Simulation summary

With r2SCAN, we obtain for GaN:Sb (P63mc, [Sb] = 1.2×10²¹ cm⁻³, 2.78% of N sites) (neutral dopants on a regular lattice, r2SCAN cell of the dopant-free crystal, SOC off) (remark: not checked against measurements) a computed centroid of the Sb p-derived gap state above the VBM of 0.82 eV, a computed lower edge of the Sb p gap level relative to the VBM of 0.37 eV, a computed antimony p gap-level top above the VBM of 1.29 eV, a fractional occupation of the Sb p impurity level within the gap of 100 % and a share on Sb of the Sb p level in the gap of 37 %.